DFT results

MnAgAu2 (space group I-4m2) by DFT-r2SCAN → resistivity–mean free path product along the worst axis 17.2 ×10⁻¹⁶ Ω m²
Sr2Rh4GeAs3 (space group P-4m2) by DFT-r2SCAN → resistivity–mean free path product along the worst axis 49.9 ×10⁻¹⁶ Ω m²
Zr2Fe7 (space group C2/m) by DFT-r2SCAN → resistivity–mean free path product along the worst axis 21.4 ×10⁻¹⁶ Ω m², degree of transport spin polarisation 59 %
Sc5Ni2 (space group C2/c) by DFT-r2SCAN → resistivity–mean free path product along the worst axis 30.9 ×10⁻¹⁶ Ω m²
CaScIn (space group P6_3/mmc) by DFT-r2SCAN → resistivity–mean free path product along the worst axis 78.3 ×10⁻¹⁶ Ω m²
Y2ScSi2 (space group Immm) by DFT-r2SCAN → resistivity–mean free path product along the worst axis 81.1 ×10⁻¹⁶ Ω m²
YIr2GaSi (space group P4/nmm) by DFT-r2SCAN → resistivity–mean free path product along the worst axis 16.6 ×10⁻¹⁶ Ω m²
Lu5Ge3O (space group P63/mcm) by DFT-r2SCAN → resistivity–mean free path product along the worst axis 55.4 ×10⁻¹⁶ Ω m²
Sr2C2I (space group P-1) by r2SCAN+rVV10 → resistivity–mean free path product along the worst axis 196 ×10⁻¹⁶ Ω m²
Pd8Ga2Bi (space group C2/m) by DFT-r2SCAN → resistivity–mean free path product along the worst axis 16.8 ×10⁻¹⁶ Ω m²
Ba3Pt2Zn4 (space group C2/m) by DFT-r2SCAN → resistivity–mean free path product along the worst axis 33.9 ×10⁻¹⁶ Ω m²
Y2AgAu2 (space group P4/mbm) by DFT-r2SCAN → resistivity–mean free path product along the worst axis 15.0 ×10⁻¹⁶ Ω m²
platinum digermanide (space group P2_1/c) by DFT-r2SCAN → resistivity–mean free path product along the worst axis 17.9 ×10⁻¹⁶ Ω m²
Zr2Cu4GaAl (space group P-3m1) by DFT-r2SCAN → resistivity–mean free path product along the worst axis 18.4 ×10⁻¹⁶ Ω m²
HfZrCo4B4 (space group P4/mmm) by DFT-r2SCAN → resistivity–mean free path product along the worst axis 12.9 ×10⁻¹⁶ Ω m²
Hf3CoIn (space group P21/m) by DFT-r2SCAN → resistivity–mean free path product along the worst axis 50.3 ×10⁻¹⁶ Ω m²
Sc2PdSi3 (space group P6/mmm) by DFT-r2SCAN → resistivity–mean free path product along the worst axis 20.5 ×10⁻¹⁶ Ω m²
Ta6Cr3Fe3C2 (space group Imm2) by DFT-r2SCAN → resistivity–mean free path product along the worst axis 64.1 ×10⁻¹⁶ Ω m², degree of transport spin polarisation 42 %
CaZrP2 (space group R-3m) by DFT-r2SCAN → resistivity–mean free path product along the worst axis 87.7 ×10⁻¹⁶ Ω m²
Mg2Ni3Si2 (space group Pmma) by DFT-r2SCAN → resistivity–mean free path product along the worst axis 27.2 ×10⁻¹⁶ Ω m²
La8RuAu5 (space group I-4) by DFT-r2SCAN → resistivity–mean free path product along the worst axis 34.0 ×10⁻¹⁶ Ω m²
Sc4Ge2N (space group I4/mmm) by DFT-r2SCAN → resistivity–mean free path product along the worst axis 24.2 ×10⁻¹⁶ Ω m², degree of transport spin polarisation 30 %
Th3PaSe4 (space group I4/mmm) by r2SCAN+rVV10 → resistivity–mean free path product along the worst axis 16.8 ×10⁻¹⁶ Ω m²
Ca3HfNb3N8 (space group R-3m) by DFT-r2SCAN → resistivity–mean free path product along the worst axis 32.9 ×10⁻¹⁶ Ω m²
Zr6AlSb2 (space group P-62m) by DFT-r2SCAN → resistivity–mean free path product along the worst axis 84.3 ×10⁻¹⁶ Ω m²
Ca2Au4InGe3 (space group P-4m2) by DFT-r2SCAN → resistivity–mean free path product along the worst axis 16.6 ×10⁻¹⁶ Ω m²
ScHfTi (space group P-6m2) by DFT-r2SCAN → resistivity–mean free path product along the worst axis 18.5 ×10⁻¹⁶ Ω m², degree of transport spin polarisation -46 %
LiTi2O4 (space group P2/m) by r2SCAN+U → resistivity–mean free path product along the worst axis 386 ×10⁻¹⁶ Ω m², degree of transport spin polarisation 23 %
Ir3Zn8 (space group C2/m) by DFT-r2SCAN → resistivity–mean free path product along the worst axis 21.6 ×10⁻¹⁶ Ω m²
PdAlTe2 (space group R3m) by r2SCAN+rVV10 → resistivity–mean free path product along the worst axis 51.4 ×10⁻¹⁶ Ω m²
CaMg2CuAu4 (space group R-3m) by DFT-r2SCAN → resistivity–mean free path product along the worst axis 28.1 ×10⁻¹⁶ Ω m²
BaCa3Mg4 (space group P4/mmm) by DFT-r2SCAN → resistivity–mean free path product along the worst axis 18.0 ×10⁻¹⁶ Ω m²